First-principles data

Formula  Space group  Case  Functional  Remark  Result
α-quartz SiO2  P3221  S on O's site next to Zr on Si's site, in its lowest form at each charge  r²SCAN  the supercell may bias an open shell's anisotropy; not checked against measurements  minimum principal component of the elastic dipole tensor, charge state +1, Fermi level at the valence band maximum (positive for expansion) -0.6 eV; intermediate principal double-force moment of the defect (elastic dipole, positive = expansive), charge +1, Fermi level at the top of the valence band 4.9 eV; largest elastic dipole eigenvalue at charge +1, Fermi energy at the valence-band maximum (positive if the lattice expands) 14.5 eV
monolayer HfOCl2 (NbOI2 type)  -  relaxed from a polar start  PBEsol with spin-orbit coupling  not checked against measurements; it has no polar well  valence band edge Ev at the zone centre relative to the vacuum above the top surface -6.908 eV; conduction band minimum at Γ relative to the top vacuum level -4.540 eV
RuCl4 adsorbed on C2H5-precovered Ru(0001) with 4.9 C2H5 per nm²  -  1.02 nm² cell  optB88-vdW//rev-vdW-DF2  the same calculation in rev-vdW-DF2 missed its lab check on clean surfaces; the layer rearranges into a higher form than its reference, and a lower one may exist; it may split as it lands; the layer has a lower arrangement that the search missed; the search may have missed a lower arrangement of the layer  E_ads − E_ads(clean surface), positive if weaker 1.78 eV
vanadium disilicide  P6_222, hexagonal  free-standing 1.13 nm thick (10-10) film, 17 atomic layers, both faces Si-terminated and cut 0.64 Å above the next Si layer, 300 K, current along [0001]  r²SCAN  not checked against measurements; magnetic here, unlike the bulk, perhaps spuriously; functionals differ widely on its moments  width-normalized ballistic conductance at ΔEF = -0.2 eV 4.11 G₀/nm; width-normalized ballistic conductance at ΔEF = -0.1 eV 3.47 G₀/nm; width-normalized ballistic conductance at ΔEF = +0.1 eV 3.66 G₀/nm; width-normalized ballistic conductance at ΔEF = +0.2 eV 4.37 G₀/nm
aluminum nitride  -  Os atom occupying an Al lattice site, charge -2, spin 3/2, about C3v symmetry, nucleus: N with 3 Al at 1.83 Å and 1 Os at 2.21 Å, 2.21 Å from the atom with the most spin, mean of 3 alike  r2SCAN on HSE06 geometries  in a test radical the isotropic part was over 25% off the all-electron value  a_iso(¹⁴N) 6.84 MHz; ¹⁴N anisotropic hyperfine constant b (A∥ = a + 2b) 0.76 MHz
In at the coincidence interface of Cu(111) with Ti(0001)  -  one solute atom per 0.66 nm², matched at 4:3 surface cells, rotated by 30°, Ti strained by -0.6% and -0.6%  r²SCAN  not checked against measurements; an idealized interface, with no sites tried inside the Ti; the conductor would break within itself first  free-surface segregation energy of a solute from a substitutional site in bulk Cu to the Cu fracture surface (negative if bound) -1.23 eV
Si(110), with one H on each top Si atom  -  etch step (*Si)(*SiH)2SiH → the surface without it + SiH2(g) (SiH2 leaving, with its neighbour's H), 1.25 nm² cell  HSE06-D3(BJ)//r2SCAN+rVV10  r2SCAN+rVV10 missed its lab check on barriers; a spin crossing wasn't calculated; for the first to leave a perfect terrace; the products lie above the transition state; the saddle covers only part of the step  overall energy barrier (largest increase from any state to a subsequent one, including desorption) 5.98 eV
near-interface V_O, amorphous Al2O3 on 1L MoS2  -  1.5 Å into the amorphous Al2O3 from interface 1, total charge +2, reaction: H in the O vacancy + H on a nearby anion → the vacancy + H2  HISS + transition-state theory with a kT/h prefactor  one path at one site in one model; may include a change elsewhere in the stack; the products have a lower arrangement; not checked against measurements  base-10 logarithm of the reverse rate constant (s⁻¹) including zero-point energy at 125 °C 2.9; base-10 logarithm of the reverse rate constant (s⁻¹) including zero-point energy at 400 °C 7.2
atomic N adsorbed on GaN(10-10), with one NH2 on each top Ga and one H on each top N  -  coverage 1.01 per nm²  ωB97M-V//r2SCAN+rVV10  not checked against measurements; at best metastable, as a reacted form is lower in r2SCAN+rVV10  adsorption energy, defined as E(adsorbate/surface) − E(surface) − E(free adsorbate) -1.01 eV; E_ads (vs. ½ N2) 3.99 eV
hydroxylated m-HfO2(-111) with 2.3 terminal and 2.3 bridging OH groups per nm²  -  band of the bend of OH bonded to two Hf (mixed with the motion of the slab's own bonds; the 5th highest in wavenumber of 5 such; one mode per cell) at the reacting site before the step O-H* + RuCp2 → O-Ru(C5H5)* + CpH, 1.3 nm² cell  r2SCAN+rVV10  not checked against measurements  IR intensity per cell with the field normal to the surface 21 km/mol
copper  Fm-3m, cubic  Ni-F pair (Ni on Cu's site and F on Cu's site), 108-site supercell, 3.99 Å apart, on lattice sites 3.57 Å apart, sharing no host neighbours  r²SCAN  -  Ni magnetic moment 0.00 μB; F magnetic moment 0.00 μB
clean β-Si3N4 (0001) surface after reconstruction  -  one impact of a neutral 35 eV Ar atom, incident along the normal, aimed at a point 0.1 Å from the highest atom, which is N, on a line that passes 0.10 Å from N at the top and 1.47 Å from Si 0.6 Å below the top, slab at 0 K, at the moment of the greatest force on the projectile  RPBE on r2SCAN geometries  not checked against measurements; one trajectory, not a mean  system potential energy measured from that of the unperturbed target and the free projectile 10.26 eV
an O vacancy near the interface of Al2O3 on Ga-terminated GaAs(001)  -  4.7 Å into the amorphous Al2O3 from interface 2, the lower cation-terminated (001) face of GaAs against Al2O3, at a site bonded to 4 Al  TASK  one site in one model; includes a wider rearrangement of the stack; not converged with the cell's size; a lower structure may be missing; the same calculation in HSE06 missed its lab check  ε(+2/0) − E_VBM, GaAs 1.16 eV
O diffusion along the Σ9 (221)[1-10] symmetric tilt grain boundary in fcc Ir  -  -  r²SCAN  this method missed its lab check  energy barrier for interstitial oxygen migration parallel to [1-10] 0.29 eV; energy barrier for interstitial oxygen migration parallel to [11-4] 1.99 eV
gallium zinc oxide (amorphous, 2 Ga per 1 Zn)  -  O atom (neighbours Ga at 1.83 Å (which has 4 O), Ga at 1.85 Å (4 O), Zn at 1.98 Å (4 O)), defect-free, quenched sample 6, 1 eV broadening, energy scale calibrated to ZnO's measured peak  r2SCAN with half a core hole  not checked against measurements; a learned potential made the glass  σ_peak (O K-edge absorption, 1st of 2 peaks) 1.21 Mb; σ_peak (O K-edge, 2nd of 2 peaks) 0.60 Mb
gas-phase ligand exchange Ru(CH3)Cp(CO)2 + GeH4 → RuHCp(CO)2 + GeH3CH3  -  -  PW6B95-D3(BJ)//ωB97X-D3(BJ)  not checked against measurements; part of the path wasn't followed, so the barrier may be higher; a far lower saddle may exist  ΔHTS (298 K, singlet, step 2 of 2, vs. separated reactants) 179.8 kJ/mol
CdTe:N (F-43m, N_N = 4.5×10²⁰ cm⁻³, 3.12% of Te sites)  -  periodic array of neutral dopants, at the undoped r2SCAN+rVV10 lattice, no spin-orbit coupling  TASK on r2SCAN geometries  not checked against measurements  v_doped/v_undoped (band velocity at the Fermi surface, supercell folding corrected) 0.93; fraction of spectral weight remaining in the unfolded band at the Fermi surface (FS) 92 %; N-projected weight of the band at EF 2.0 %; pre-doping band weight on the replaced atom at EF 2.6 %
isolated Bi adatom at the B-type step (triangular microfacet) on Rh(111)  -  -  transition-state theory on PBEsol  the same calculation in r2SCAN+rVV10 missed its lab check on barriers  k_terrace per path for hopping (T = 25 °C) 1.1e+09 s⁻¹; k_terrace per path for hopping (T = 100 °C) 4.5e+09 s⁻¹; k_terrace per path for hopping (T = 250 °C) 2.3e+10 s⁻¹; k_terrace per path for hopping (T = 400 °C) 5.7e+10 s⁻¹
fluorine-on-oxygen substitutional defect in amorphous indium-gallium-zinc oxide (In:Ga:Zn molar ratio of 3:1:2)  -  at an O site originally bonded to Ga at 1.85 Å, Zn at 2.02 Å, Zn at 2.05 Å, In at 2.11 Å  DD-PBE0  a learned potential made the glass; not checked against measurements; one site in one model  Fermi level, counted upwards from the conduction band minimum, at which the ion takes two electrons and parts into a neutral O vacancy and a distant ion (charge +1) 0.24 eV
amorphous multicomponent oxide with In, Ga and Zn cations in a mole ratio of 5:1:3  -  O atom (bonded to 3 In and 1 Ga; 3.17 Å from the defect) at an O vacancy holding two H (charge +2; as one H on metal and a hydroxyl; the missing O was bonded to 2 In and 2 Zn; nearest metals In at 1.9 Å, Zn at 2.1 Å, Zn at 2.2 Å, In at 2.6 Å and Zn at 3.7 Å)  r²SCAN  not checked against measurements; a learned potential made the glass; without the cell's charged background, about 0.2 eV higher per unit of positive charge; with the core hole its sign may differ  initial-state O 1s core-level binding energy shift relative to the O average in the defect-free film 0.04 eV; initial-state O 1s core-level binding energy shift relative to the same atom in the defect-free structure 0.09 eV
Ge(SiH3)2(OH)–SiH3 + H2O (aqueous Ge–Si cleavage assisted by NH3, SiGe cluster model)  -  3 further explicit waters, etchant at 1 mol/L, associative path  PBE0-D3(BJ)/SMD//B3LYP-D4  this method missed its lab check; in ωB97M-V/SMD it lies below a neighboring minimum, so is no barrier from that side  G_rel of the Ge–O bond-forming, H-transfer transition state TS1 (25 °C, zero at separated reactants) 41.9 kJ/mol
near-interface Ge dangling bond with three Ge back-bonds at HfO2/Ge(001)  -  0.7 Å into the Ge from interface 2, the lower (001) face of Ge against HfO2, total charge 0, reaction: Ge-H → bare Ge + H on a nearby anion  r2SCAN + harmonic transition-state theory  one path at one site in one model; only H's modes are counted; no tunnelling; not checked against measurements  KIE (kH/kD) of the forward reaction at 125 °C 2.3; KIE (kH/kD) of the forward reaction at 400 °C 1.8; reverse H/D kinetic isotope effect at 125 °C 5.5; reverse H/D kinetic isotope effect at 400 °C 2.8
amorphous In-Ga-Zn oxide (In:Ga:Zn = 1:4:1)  -  O atom (neighbours Ga at 1.85 Å (which has 4 O), In at 2.06 Å (4 O), Zn at 2.06 Å (4 O); 3.37 Å from the defect) at an O vacancy (charge +2; the missing O was bonded to 1 In, 1 Ga and 1 Zn; nearest metals Ga at 2.0 Å, Zn at 2.3 Å, In at 2.8 Å, Ga at 3.1 Å and Zn at 3.1 Å), 1 eV broadening, energy scale calibrated to ZnO's measured peak  LAK with a full core hole on r2SCAN geometries  not checked against measurements; a learned potential made the glass; includes a lasting rearrangement of the glass  σ_peak (O K-edge absorption, 1st of 3 peaks) 1.09 Mb; σ_peak (O K-edge, 2nd of 3 peaks) 0.75 Mb; O K-edge XANES intensity at the top of peak 3 of 3 (as a cross section) 0.48 Mb
anti-aligned bilayer GeI2 under interlayer sliding (initial stacking AbC AcB, final stacking AbC BaC)  -  sites lettered from the bottom, anions in capitals  r2SCAN+rVV10  not checked against measurements  change in the electrostatic potential rise from the vacuum below to the vacuum above -9.6 mV; switchable vertical polarization in 2D (half the absolute difference in areal dipole density between the two states) 0.043 pC/m; interlayer adhesion energy 12.47 meV/Å²; interlayer sliding barrier 15.42 meV per unit cell; area-normalised energy barrier to interlayer sliding 0.999 meV/Å²; peak shear stress between the layers 207 MPa